Simulation summary

Hg2BeTe3 (Cc), temperature: 300
functional: r2SCAN+rVV10
lattice thermal conductivity along the most conductive direction at 300 K (BTE, r2SCAN): 0.80 W/m·K
lattice contribution to the thermal conductivity at 300 K (directional average, single isotope per element, r2SCAN + BTE): 0.67 W/m·K
τ_4ph⁻¹/τ_tot⁻¹ for heat-carrying modes (r2SCAN-BTE, T = 300 K): 27.5 %
phonon mean free path at 50% cumulative lattice thermal conductivity at 300 K (BTE, r2SCAN): 51.6 nm
phononic thermal conductivity κ_ph parallel to the crystallographic a axis at 300 K from the BTE at the r2SCAN level: 0.68 W/m·K
lattice contribution to the thermal conductivity along b at 300 K (Boltzmann transport, r2SCAN meta-GGA): 0.56 W/m·K

As1 I1 Mg1 Zn1 (P-3m1, No. 164), temperature: 300
functional: r2SCAN+rVV10
lattice thermal conductivity along the most conductive direction at 300 K (BTE, r2SCAN): 2.74 W/m·K
lattice contribution to the thermal conductivity at 300 K (directional average, single isotope per element, r2SCAN + BTE): 2.05 W/m·K
τ_4ph⁻¹/τ_tot⁻¹ for heat-carrying modes (r2SCAN-BTE, T = 300 K): 9.2 %
phonon mean free path at 50% cumulative lattice thermal conductivity at 300 K (BTE, r2SCAN): 13.8 nm
phononic thermal conductivity κ_ph parallel to the crystallographic a axis at 300 K from the BTE at the r2SCAN level: 2.74 W/m·K
lattice contribution to the thermal conductivity along b at 300 K (Boltzmann transport, r2SCAN meta-GGA): 2.74 W/m·K

K1 Mg1 Sb1 (P4/nmm, No. 129)
functional: r2SCAN+rVV10
lattice thermal conductivity along the most conductive direction at 300 K (BTE, r2SCAN): 5.35 W/m·K

magnesium telluride (MgTe) (R-3m, No. 166), temperature: 300
functional: r2SCAN+rVV10
lattice thermal conductivity along the most conductive direction at 300 K (BTE, r2SCAN): 2.52 W/m·K
lattice contribution to the thermal conductivity at 300 K (directional average, single isotope per element, r2SCAN + BTE): 2.40 W/m·K
τ_4ph⁻¹/τ_tot⁻¹ for heat-carrying modes (r2SCAN-BTE, T = 300 K): 8.7 %
phonon mean free path at 50% cumulative lattice thermal conductivity at 300 K (BTE, r2SCAN): 17.6 nm
phononic thermal conductivity κ_ph parallel to the crystallographic a axis at 300 K from the BTE at the r2SCAN level: 2.31 W/m·K
lattice contribution to the thermal conductivity along b at 300 K (Boltzmann transport, r2SCAN meta-GGA): 2.31 W/m·K